Calculated properties

According to r2SCAN+rVV10, an inhibitor layer of hexanethiol (bound by HexSH → C6H13S* + ½ H2) on pristine Mo(110) (grafting density 0.7 molecules/nm², 1.54 nm² simulation cell) has a vacuum level relative to the Fermi level, E_vac − EF of 3.95 eV.
At the r2SCAN+rVV10 level, a full inhibitor layer of 2,2,6,6-tetramethyl-3,5-heptanedione (enol) (bound by Hthd → C11H19O2* + ½ H2) on pristine TiN(100) (grafting density 1.7 molecules/nm², 1.78 nm² simulation cell) shows a vacuum level relative to the Fermi level, E_vac − EF of 2.55 eV.